## Sr2PdZn (R3m)
OFR2 results
N(E) within ~0.2 eV of E_F: 0.607 states/eV per atom
Fermi-surface average of v_F: 5.001 10⁵ m/s

## In4Te3 (R-3m)
vdW-DF3-opt1 results
N(E) within ~0.2 eV of E_F: 0.498 states/eV per atom

## Zr2RuRh (Fm-3m)
r2SCAN meta-GGA results
N(E) within ~0.2 eV of E_F: 0.738 states/eV per atom
Fermi-surface average of v_F: 4.007 10⁵ m/s
isotropically averaged Drude plasma energy: 5.174 eV
direction-averaged ρλ: 9.336 10⁻¹⁶ Ω m²

## Mn2SiSe4 (Cmmm)
TM results
N(E) within ~0.2 eV of E_F: 0.157 states/eV per atom
largest local spin magnetic moment μ_spin: 4.149 μB